DFT results

1. α-cristobalite SiO2(101) with 4.9 Si-H per nm², reaction Si-H* + BuSH → Si-SBu* + H2 (BuSH = butanethiol), 1.63 nm² cell, gas at 10 Pa: transition-state theory on r²SCAN+rVV10 (remark: this method missed its lab check on sticking probabilities) Arrhenius activation energy referenced to the adsorbed state at 250 °C 1.87 eV, log10(ν / s⁻¹) of the reaction out of the adsorbed state at 250 °C 11.7, log10 k$_{fwd}$ (k$_{fwd}$ in s⁻¹, adsorbed reactant) at 250 °C -6.3, log10 of the reverse rate constant in s⁻¹ at 250 °C -13.8, log10 of the reactive sticking coefficient at 250 °C -20.0
2. amorphous Si3N4 with 4.3 NH2 and 4.3 NH per nm², reaction [C5H7O2]* + HfI4 → I* + [C5H7O2]HfI3 at a full inhibitor layer of acetylacetone (enol) (bound by Hacac + NH2* → C5H7O2* + NH3; 3.4 per nm²), 1.16 nm² cell, gas at 10 Pa: transition-state theory on HSE06-D3(BJ)//r²SCAN+rVV10 (remark: not checked against measurements; a higher saddle may lie on the way; its edge-sharing tetrahedra may be unusually reactive; one patch of a glass that a learned potential made; the slab has a lower form; with estimated vibrations) Arrhenius activation energy referenced to the adsorbed state at 250 °C 4.00 eV, log10 k$_{fwd}$ (k$_{fwd}$ in s⁻¹, adsorbed reactant) at 250 °C -25.5, log10 of the reverse rate constant in s⁻¹ at 250 °C -18.7, log10 of the reactive sticking coefficient at 250 °C -29.4